PBEsol+DMFT run on CrO8SSe in Cm, no. 8 finished: highest long-lived on-site d-electron moment in the paramagnetic (PM) phase = 2.030 μ_B, max. d-shell μ_inst = 2.369 μ_B
PBEsol+DMFT run on intermetallic MnFe3PtNi in Pmm2, no. 25, under an applied pressure of 2.5 GPa finished: highest long-lived on-site d-electron moment in the paramagnetic (PM) phase = 1.993 μ_B, max. d-shell μ_inst = 2.529 μ_B
PBEsol+DMFT run on zirconium palladium oxide (ZrPd2O6) in P-31m, no. 162 finished: highest long-lived on-site d-electron moment in the paramagnetic (PM) phase = 0.000 μ_B, max. d-shell μ_inst = 1.096 μ_B
PBEsol+DMFT run on manganese cobalt silicide (Mn2CoSi3) in Cmmm, no. 65, +3% strain applied along the [100] axis finished: highest long-lived on-site d-electron moment in the paramagnetic (PM) phase = 1.495 μ_B, max. d-shell μ_inst = 2.314 μ_B
PBEsol+DMFT run on TiRu2Ga in Fm-3m, on the lattice of TiCo2Ga finished: highest long-lived on-site d-electron moment in the paramagnetic (PM) phase = 0.083 μ_B, max. d-shell μ_inst = 1.434 μ_B, effective mass enhancement = 1.100
PBEsol+DMFT run on intermetallic Co2Cu5Al in R-3m, no. 166 finished: highest long-lived on-site d-electron moment in the paramagnetic (PM) phase = 0.948 μ_B, max. d-shell μ_inst = 1.639 μ_B, effective mass enhancement = 2.530
PBEsol+DMFT run on intermetallic Al3Cu2Co2 in C2/m, no. 12 finished: highest long-lived on-site d-electron moment in the paramagnetic (PM) phase = 0.286 μ_B, max. d-shell μ_inst = 1.382 μ_B, effective mass enhancement = 1.484
PBEsol+DMFT run on Cr2P (dichromium phosphide) in Fm-3m, no. 225 finished: highest long-lived on-site d-electron moment in the paramagnetic (PM) phase = 1.915 μ_B, max. d-shell μ_inst = 2.671 μ_B
PBEsol+DMFT run on HfTiW2Si2 in Amm2 finished: highest long-lived on-site d-electron moment in the paramagnetic (PM) phase = 0.121 μ_B, max. d-shell μ_inst = 1.598 μ_B, effective mass enhancement = 1.050
PBEsol+DMFT run on Fe2GePY in I4mm, no. 107, -1.2% strain applied along the [110] axis finished: highest long-lived on-site d-electron moment in the paramagnetic (PM) phase = 0.213 μ_B, max. d-shell μ_inst = 1.692 μ_B, effective mass enhancement = 1.312
PBEsol+DMFT run on intermetallic RuCo5Cu2 in P-6m2, no. 187 finished: highest long-lived on-site d-electron moment in the paramagnetic (PM) phase = 0.799 μ_B, max. d-shell μ_inst = 1.615 μ_B, effective mass enhancement = 2.034
PBEsol+DMFT run on CrTi5ZrN7 in R3m finished: highest long-lived on-site d-electron moment in the paramagnetic (PM) phase = 1.935 μ_B, max. d-shell μ_inst = 2.453 μ_B
PBEsol+DMFT run on intermetallic Ru6CoIr in Pm-3, no. 200 finished: highest long-lived on-site d-electron moment in the paramagnetic (PM) phase = 0.649 μ_B, max. d-shell μ_inst = 1.630 μ_B, effective mass enhancement = 1.468
PBEsol+DMFT run on MnCr2GeS6 in R3, R3 order with 25% unlike pairs finished: highest long-lived on-site d-electron moment in the paramagnetic (PM) phase = 4.281 μ_B, max. d-shell μ_inst = 4.350 μ_B
PBEsol+DMFT run on intermetallic Sc2MnNi3 in Cmmm, no. 65 finished: highest long-lived on-site d-electron moment in the paramagnetic (PM) phase = 3.426 μ_B, max. d-shell μ_inst = 3.592 μ_B
PBEsol+DMFT run on intermetallic V4Fe5Ga in P4/mmm, no. 123 finished: highest long-lived on-site d-electron moment in the paramagnetic (PM) phase = 0.753 μ_B, max. d-shell μ_inst = 1.872 μ_B, effective mass enhancement = 1.775